{"compound": "Cu₄SO₄Se", "space_group": "P4/n", "method": "r2SCAN+rVV10", "D_calc [g/cc]": 5.27, "formation energy with respect to competing phases [meV per atom]": 88, "E_coh per atom [eV per atom]": 4.09}
{"compound": "NbCo₂Te₆", "space_group": "R3m", "method": "r2SCAN+rVV10", "D_calc [g/cc]": 7.25, "formation energy with respect to competing phases [meV per atom]": 87, "E_coh per atom [eV per atom]": 3.75, "total DOS at the Fermi energy [per eV per atom]": 0.54}
{"compound": "Ba3ScRhBi4", "space_group": "C2/m", "method": "DFT (r2SCAN)", "D_calc [g/cc]": 7.20, "formation energy with respect to competing phases [meV per atom]": 135, "E_coh per atom [eV per atom]": 3.61, "total DOS at the Fermi energy [per eV per atom]": 0.40}
{"compound": "VTi₃O₈", "space_group": "C222", "method": "r2SCAN+U", "D_calc [g/cc]": 3.90, "formation energy with respect to competing phases [meV per atom]": 109}